First-principles data

- RhCo6Al (P-6m2): vdW-DF2 E_f -0.1 eV per atom
- Al3NiPt (P3m1): DFT-LDA E_f -0.8 eV per atom
- Nb5Mo4Fe (P4/mmm): AM05 (remark: doubtful: it includes the strain energy of another functional's geometry) E_f -0.1 eV per atom
- Ni5Si (P-62m): PET-OMat-S (machine-learned potential) E_f -0.3 eV per atom
- Cs2TeO4 (I4/mmm): HSE06 hybrid DFT (remark: doubtful: it includes the strain energy of another functional's geometry) E_f -1.3 eV per atom
- SrHgSn2 (Cmcm): MS-PBEl (remark: doubtful: it includes the strain energy of another functional's geometry) E_f -0.5 eV per atom
- Rb8AgAuBr6 (Immm): PET-OMAD-S (machine-learned potential) E_f -1.3 eV per atom
- Ba4Sr6PdAu (Pmmm): BEEF-vdW (remark: doubtful: it includes the strain energy of another functional's geometry) E_f -0.2 eV per atom
- Pt3Ge (Imma): HSE06 hybrid DFT E_f -0.5 eV per atom
- Ta2Co3Al3 (P4mm): revTPSS (remark: doubtful: it includes the strain energy of another functional's geometry) E_f -0.2 eV per atom
- Mo3S4 (R-3): AM05 (remark: doubtful: it includes the strain energy of another functional's geometry) E_f -0.8 eV per atom
- Ca3HgO (Pm-3m): HSE06 hybrid DFT E_f -1.4 eV per atom
- K2AgYb3S6 (C2/m): SevenNet-l3i5 (machine-learned potential) (remark: doubtful: it relaxed to a cell whose proportions differ from the given one's by over 8%) E_f -1.2 eV per atom
- CuBiO2 (P21/m): DFT (PBEsol) E_f -0.9 eV per atom
- Ca2ScAg4Ge3 (P-4m2): AM05 (remark: doubtful: it includes the strain energy of another functional's geometry) E_f -0.3 eV per atom
- MgAsF5 (Immm): HSE06 hybrid DFT E_f -2.6 eV per atom
- CdMn3Se2Te2 (R3m): HSE06 hybrid DFT (remark: not the ground state) E_f -0.8 eV per atom
- Hg8Ag (I4/mmm): DFT (PBEsol) E_f 0.0 eV per atom
- GeS (Imm2): rev-vdW-DF2 E_f -0.3 eV per atom; vs experimental value: GeS (orthorhombic, Pnma): formation enthalpy -0.358 eV/atom
- Ti5In3 (Cmmm): HSE06 hybrid DFT E_f -0.1 eV per atom
- quadruple perovskite SrCu3Sn4O12: vdW-DF2 E_f -1.6 eV per atom
- Mg2La3Sn (Cmmm): HSE06 hybrid DFT (remark: doubtful: it includes the strain energy of another functional's geometry) E_f -0.4 eV per atom
- Pt3Mg7 (Im-3m): DFT (PBEsol) E_f -0.5 eV per atom
- Hf3S2Te4 (P3m1): r2SCAN+rVV10 (remark: doubtful: it includes the strain energy of another functional's geometry) E_f -1.3 eV per atom
- Zr7Ni6 (R-3m): SevenNet-l3i5 (machine-learned potential) E_f -0.3 eV per atom
- Mn2FePd9 (P-3m1): DFT (PBEsol) E_f -0.2 eV per atom
- CsAgCdS2 (I-4m2): RPA@r2SCAN E_f -0.9 eV per atom
- NaScTe2 (R-3m): r2SCAN meta-GGA E_f -1.4 eV per atom
- Mo2RhAl (P4/mmm): DFT (PBEsol) E_f -0.2 eV per atom
- GeP2 (Pa-3): TM E_f 0.0 eV per atom
- NiRhTe (F-43m): DFT (PBEsol) (remark: doubtful) E_f 0.0 eV per atom
- KSnTe2 (I4/mcm): r2SCAN meta-GGA E_f -0.7 eV per atom